{"compound": "CaYHf8C3N7", "space_group": "P2/m", "system": "(113) surface", "method": "DFT (r2SCAN)", "adsorption energy of whole NH3 in r2SCAN [eV]": -0.91}
{"compound": "La2AgPO2", "space_group": "P63/mmc", "method": "DFT (r2SCAN)", "electronic permittivity by r2SCAN": 8.50}
{"compound": "K3SnBS5", "space_group": "P-1", "method": "r²SCAN+rVV10", "formation energy [eV/atom]": -1.03}
{"compound": "LaNi2B2C", "space_group": "I4/mmm", "method": "DFT (r2SCAN)", "density [g/cm³]": 6.90, "cohesive energy [eV/atom]": 6.01, "states at Fermi level [per eV per atom]": 0.356}
{"compound": "YCuI4 (yttrium copper iodide)", "space_group": "C2/m", "system": "(100) surface plane", "method": "r²SCAN+D4", "surface energy [J/m2]": 0.12}
{"compound": "Sr2Ti2Sb2OF2", "space_group": "I4/mmm", "method": "DFT (r2SCAN)", "bulk modulus [GPa]": 72}
{"compound": "BaLaSiN3", "space_group": "Cmce", "method": "DFT (r2SCAN)", "volume [Å³/atom]": 15.9}
{"compound": "Na6HgTe3", "space_group": "I4/mmm", "method": "r²SCAN+rVV10", "shear modulus [GPa]": 14, "Young's modulus [GPa]": 35}
{"compound": "Hf2O3Se", "space_group": "P21/c", "method": "DFT (r2SCAN)", "bulk modulus [GPa]": 130}
{"compound": "NaAsTe", "space_group": "R-3", "method": "DFT (r2SCAN)", "volume [Å³/atom]": 31.8}
{"compound": "hexagonal La2O3(01-11) slab", "expt.": "La2O3 (P-3m1): electron affinity = 1.9 eV", "method": "DFT (r2SCAN)", "remark": "about 0.5 eV more on a face of like energy", "semilocal electron affinity [eV]": 1.04, "semilocal ionisation energy [eV]": 5.25}
{"compound": "Fe4GaB4 (iron gallium boride)", "space_group": "Immm", "method": "DFT (r2SCAN)", "volume [Å³/atom]": 8.7}
{"compound": "TiTaC2 (titanium tantalum carbide)", "space_group": "R-3m", "method": "DFT (r2SCAN)", "bulk modulus [GPa]": 298}
{"compound": "AuInTe2", "space_group": "I-42d", "method": "r²SCAN+rVV10, for its lowest face", "surface energy [J/m²]": 0.32, "ionisation energy of the face [eV]": 4.99}
{"compound": "ordered Ga0.5Al0.5N", "space_group": "I-42d", "method": "hybrid DFT (HSE06)", "bulk modulus in HSE06 [GPa]": 205, "shear modulus in HSE06 [GPa]": 122, "Young's modulus in HSE06 [GPa]": 305}
{"compound": "Hf15Ti4C16As4", "space_group": "P-3m1", "method": "r²SCAN+rVV10", "magnetic moment [μB/atom]": 0.00}
{"compound": "ThZr3S8 (thorium zirconium sulfide)", "space_group": "P-3m1", "method": "r²SCAN+D4", "magnetic moment [μB/atom]": 0.00}
{"compound": "ordered ReSe1.5S0.5", "space_group": "P-1", "method": "hybrid DFT (HSE06)", "calculated least direct gap [eV]": 1.90, "calculated band gap with spin-orbit coupling [eV]": 1.67}
{"compound": "TiV2O4", "space_group": "Cmmm", "method": "DFT (r2SCAN)", "largest atomic moment [μB]": 1.94, "magnetisation [T]": 0.00, "lead of parallel spins over the best other order [meV per magnetic atom]": -279}
{"compound": "Ca8As2S5", "space_group": "C2/m", "method": "hybrid DFT (HSE06)", "calculated band gap [eV]": 0.87}
{"compound": "MoRhB4 (molybdenum rhodium boride)", "space_group": "Pmma", "method": "DFT (r2SCAN)", "density [g/cm³]": 7.27, "energy above competing phases [meV/atom]": 76, "cohesive energy [eV/atom]": 6.27, "states at Fermi level [per eV per atom]": 0.28}
{"compound": "intermetallic LaTh3Al8", "space_group": "P6/mmm", "method": "DFT (r2SCAN)", "shear modulus [GPa]": 59, "Young's modulus [GPa]": 144}
{"compound": "LiRuO2 (lithium ruthenium oxide)", "space_group": "C2/m", "method": "DFT (r2SCAN)", "formation energy [eV/atom]": -1.43}
{"compound": "Zn4Be12Se15 (zinc beryllium selenide)", "space_group": "I-43m", "system": "neutral zinc vacancy (VZn), Zn-rich limit", "method": "r²SCAN+rVV10", "formation energy [eV]": 2.06}